DFT results

crystal  space group  system  theory  remark  result
adsorbate-free Pd(111)  -  O atom (bonded to Mo) of intact adsorbed MoO2Cl2, coverage 0.95 per nm²  r2SCAN ΔSCF on r2SCAN+rVV10 geometries  its lab check passed, but had no case like this; at best metastable, as a reacted form is lower  core-level O 1s binding energy (from the Fermi level, calibrated to one measured line) 529.32 eV
carborundum  P6_3mc, no. 186  Cr_Si at a 90° Si-core Shockley partial on the (0001) basal plane, 4H polytype, Burgers vector 1/3⟨1-100⟩, line along ⟨11-20⟩, glide plane (0001), core structure: glide set, with the double-period reconstruction, one defect per 12.3 Å of line  HSE06 on r2SCAN geometries  not checked against measurements  transition level above the bulk valence band (-1/-2, in the bulk) 3.04 eV
MgZn3Se4  P-43m  Rh on Mg's site, an ordered alloy  DD-RSH-CAM  -  emission width at 300 K (hole capture at charge -1) 0.34 eV
SiCl3CH3 adsorbed on Co/Si-terminated CoSi2(110)  -  -  detailed balance with unit sticking on rev-vdW-DF2  this method missed its lab check on binding energies  log10 of the desorption rate constant in s⁻¹ (200 °C) 11.7; log10 of the desorption rate constant in s⁻¹ (300 °C) 12.4; log10 of the desorption rate constant in s⁻¹ (400 °C) 12.8
amorphous indium zinc oxide with an atomic In:Zn ratio of 5:1  -  In atom (bonded to 5 O; to 4 O without the defect; 2.67 Å from the defect) at interstitial H (charge -1; as a hydroxyl; nearest metals Zn at 2.5 Å, In at 2.6 Å, In at 2.6 Å, In at 2.7 Å and In at 3.1 Å)  r2SCAN  not checked against measurements; a learned potential made the glass; it may ionize in a larger cell; metals trap two of the electrons, and in HSE06 such forms are almost never as stable as charge +1; includes a lasting rearrangement of the glass; without the cell's charged background, about 0.2 eV higher per unit of positive charge; with the core hole its sign may differ  initial-state In 1s binding-energy shift (relative to its element's mean in the defect-free film) -0.10 eV; initial-state In 1s binding-energy shift (relative to the same atom without the defect) -0.40 eV
SiH3(NMe2) adsorbed on fluorinated wurtzite ZnO(0001), with 5.6 bridging F per nm²  -  coverage 0.92 per nm², intact  HSE06-D3//r2SCAN+rVV10  not checked against measurements; the slab has an unscreened polarization field; a bond of the surface opens  adsorption energy (negative if bound) -1.70 eV
Ge(100)-(2×1), with one H on each dimer atom  -  surface Ge atom (bonded to 3 Ge, and to Zr of the adsorbate; 0.2 Å above the adsorbate-free surface's top heavy atom) beside the adsorbed product of the step Ge-H* + Zr(NMe2)4 → Ge-Zr(NMe2)3* + HNMe2, coverage 0.78 per nm²  r2SCAN ΔSCF on r2SCAN+rVV10 geometries  its lab check passed, but had no case like this; a 3p hole stands in for the 3d one; the product may have lower forms  core-level Ge 3d5/2 binding energy (from the vacuum level of the adsorbate-free surface, calibrated to one measured line) 33.28 eV; core-level Ge 3d5/2 binding-energy shift (relative to the substrate's own line) -0.38 eV; initial-state part of the Ge 3d5/2 shift (relative to the substrate's own line) -0.42 eV; final-state (screening) part of the Ge 3d5/2 shift (relative to the substrate's own line) 0.04 eV
one adsorbed Ge atom on an Al(100) substrate  -  -  r2SCAN+rVV10  this method missed its lab check on barriers  hopping diffusion barrier in the easiest direction 0.870 eV; barrier for exchange with a surface atom 0.835 eV
Rh(CH2CHCH2)3* dissociation into Rh(CH2CHCH2)2* and CH2CHCH2* on Rh(211) with 7.9 preadsorbed NH per nm²  -  1.78 nm² cell  harmonic transition-state theory on RPBE//rev-vdW-DF2  may be too fast, as any rise to the separated fragments isn't counted  log10 of the reaction probability per collision from the gas (300 °C, if the layer doesn't block it) -17.6
non-crystalline La2Si2O7  -  reaction Si-O + NH3 → Si-NH2 + H-O of one molecule with one Si-O bond, at one 1.63 Å bond picked for a low transition state, with the attacked Si bonded to 4 O, and the leaving O to 1 Si and 2 La at angles of 100° and 130° to the bond  r2SCAN+rVV10  barely checked against measurements; a learned potential made the glass; other bonds change too; probably about 0.2 eV too low, to judge by coupled cluster on molecules; the search is unsure in glasses with a metal; the highest of 3 saddles; includes the molecule's move from another atom, where it may react more easily  activation barrier (from the molecule's lowest state beside the bond) 0.93 eV
gas-phase oxidative addition Rh(EtCp)(CO) + HI → RhH(EtCp)I(CO)  -  -  ωB97M-V//ωB97X-D3(BJ)  this method missed its lab check on transition metals' reaction enthalpies  reaction enthalpy at 298 K -214.8 kJ/mol; Gibbs energy of reaction at 100 °C and 1 bar -153.8 kJ/mol; Gibbs energy of reaction at 200 °C and 1 bar -136.9 kJ/mol; Gibbs energy of reaction at 300 °C and 1 bar -120.0 kJ/mol; Gibbs energy of reaction at 400 °C and 1 bar -103.2 kJ/mol
Si40C44H60 model of a-SiC:H at 42 at% H  -  reaction Si-C + CH3OH → Si-OCH3 + H-C of one molecule with one Si-C bond, at one 1.89 Å bond picked as typical, with the attacked Si bonded to 4 C, and the leaving C to 2 H and 2 Si at angles of 105°, 107° and 115° to the bond  r2SCAN+rVV10  the glass is a bond-switching model; other bonds change too  zero-point correction to the reaction energy (from the free gas and the empty glass) 0.10 eV
reactant complex for gas-phase oxidative addition of H2O to CuI to give CuH(OH)I  -  singlet  ωB97M-V//ωB97X-D3(BJ)  not checked against measurements  enthalpy at 298 K relative to the separated reactants -96.1 kJ/mol
β-gallia  C2/m, no. 12  Zr on the Ga site paired with a missing Ga atom, on the Ga site with 4 O neighbours at a mean 1.84 Å and the Ga site with 4 O neighbours at a mean 1.84 Å, net spin 2 μB at charge +2 and 1 μB at charge +1  DD-r2SCAN  the same atoms are lower as another defect; one charge is never the lowest (negative U); the pair isn't bound at some charges; such values missed their lab check  relaxation energy (charge +2, from the geometry of charge +1) 1.63 eV; relaxation energy (charge +1, from the geometry of charge +2) 2.67 eV
Si–N bond scission by aqueous HF/CH3COOH in the SiN_x model cluster Si(NH2)2(OH)-NHSiH3  -  3 further explicit waters, etchant at 1 mol/L, its parts already together, associative path  ωB97M-V/SMD//B3LYP-D4  this method missed its lab check; probably overstates the barrier, as another protonated group would leave first; ωB97M-V's Si-N barriers are far below those from measured etch rates  gas-phase electronic part of the Gibbs energy barrier at 25 °C 40.1 kJ/mol; continuum solvation part of the Gibbs energy barrier at 25 °C -9.7 kJ/mol; zero-point part of the Gibbs energy barrier at 25 °C -11.0 kJ/mol; thermal enthalpy part of the Gibbs energy barrier at 25 °C -4.3 kJ/mol; entropic (-TΔS) part of the Gibbs energy barrier at 25 °C 10.8 kJ/mol
polar o-Hf0.5Zr0.5O2 co-doped on the cation sublattice with Y (12.5%) and Mo (6.25%)  -  stress-free, one quasi-random Hf13Zr13Y4Mo2O64 cell, single domain, axis 1 the long one and 3 along the polarization as counted from fluorite  HSE06  not checked against measurements  piezoelectric constant d33 -3.0 pm/V; piezoelectric constant d31 -10.9 pm/V; piezoelectric constant d32 -1.5 pm/V; piezoelectric constant d15 -7.8 pm/V; piezoelectric constant d24 5.8 pm/V; piezoelectric constant d33,f of a clamped film (along c) -5.31 pm/V
monoclinic ZrO2  P21/c  interstitial N, net spin 1 μB at charge +2 and 0 μB at charge +1  HISS  other motions may carry the capture; such barriers missed their lab check, and real ones can be far lower  Marcus capture barrier (electron capture at charge +2) 0.22 eV
α-cristobalite SiO2(101) surface with 4.9 single silanol groups per nm²  -  band of the symmetric N-H stretch of NH2 bonded to N and Ru (one mode per cell) at the reacting site after the step O-Ru(EtCp)* + N2H4 → O-Ru(NHNH2)* + EtCpH (earlier: Ru(EtCp)(dmpd) binds at O-H and loses dmpd as Hdmpd; dmpd = 2,4-dimethylpentadienyl), 1.6 nm² cell  r2SCAN+rVV10  such values missed their lab check in r2SCAN+rVV10; the product may have lower forms  harmonic wavenumber 3397 cm-1; anharmonic wavenumber (Morse estimate) 3226 cm-1; harmonic wavenumber with D in place of H 2450 cm-1
IrAl  Pm-3m, no. 221  K on the Ir site  optB86b-vdW on r2SCAN geometries  not checked against measurements  solution energy (against bulk K and bulk Ir) 5.91 eV
monoclinic hafnium dioxide  P2_1/c, no. 14  Ta on the Hf site paired with Y on the Hf site, charge +1, spin 1/2, about C1 symmetry, nucleus: Y with 7 O at 2.16 to 2.37 Å, part of the defect, 2.37 Å from the atom with the most spin  HSE06  -  net spin on the atom (in its Voronoi cell) -0.004 electrons; net s spin on the atom (in its PAW sphere) -0.001 electrons; net p spin on the atom (in its PAW sphere) -0.002 electrons; net d spin on the atom (in its PAW sphere) -0.005 electrons
fluorinated monoclinic HfO2(-111), with 18.3 F per nm²  -  reaction Hf(HCOO)* + F* + HCOOH(g) → Hf(HCOO)2* + HF(g) at a top Hf atom (originally bonded to 6 F; already out on the surface, 6.3 Å from its lattice site), in a rebuilt form of the surface, 1.31 nm² cell  RPBE//r2SCAN+rVV10  not checked against measurements; includes a rearrangement of the surface; the surface has many rebuilt forms, and lower ones may exist; the surface is metastable, as it has a lower form  reaction energy of the ligand's uptake 0.16 eV
aqueous acid-hydrolysis intermediate for In-P bond cleavage in the InP cluster model In(OH)2(H2O)-PH2 with H3O⁺  -  1 further explicit water, etchant at 1 mol/L, hydrolysis; at this point: with the bond whole and no new group other than water on the metal  ωB97M-V/SMD//B3LYP-D4  -  In-P Wiberg bond order (bond to the leaving group) 0.47; intrinsic atomic orbital charge on the central In 1.49 e; intrinsic atomic orbital charge on the leaving P 0.21 e
amorphous In-Ga-Zn oxide (In:Ga:Zn = 3:1:1)  -  O atom (neighbours Ga at 1.90 Å (which has 4 O), In at 2.15 Å (5 O), In at 2.32 Å (6 O), In at 2.32 Å (6 O); 2.04 Å from the defect) at an O vacancy (charge +2; the missing O was bonded to 2 In and 1 Ga; nearest metals Ga at 1.8 Å, In at 2.0 Å, In at 2.5 Å, In at 3.4 Å and Zn at 3.5 Å)  HSE06 on r2SCAN geometries  such values missed their lab check; a learned potential made the glass; includes a lasting rearrangement of the glass  quadrupole coupling C_Q of ¹⁷O -2.69 MHz; field-gradient asymmetry η 0.35
W_Ni in a-Ni55W45  -  mean over sites  r2SCAN  not checked against measurements; a learned potential made the glass; only 1 site gave a value; sites were chosen for an easy hop of the host's atom  barrier to hop into a neighbouring Ni vacancy 0.26 eV